Calculated properties

Formula & Space group & expt. & Theory & Shear modulus [GPa] & Young's modulus [GPa] \\
\hline
B33 TiNi & Cmcm & TiNi (austenite, Pm-3m): Young's modulus = 83 GPa (approximate); TiNi (phase not stated): shear modulus = 27 GPa (parent (austenite) phase) & PBE & 41 & 112 \\
tetragonal ScPt$_{2}$In & I4/mmm & - & r2SCAN & 43 & 117 \\
orthorhombic WMnP & Pnma & - & r2SCAN & 110 & 284 \\
ReOCl2 & C2/m & - & r2SCAN+rVV10 & 35 & 87 \\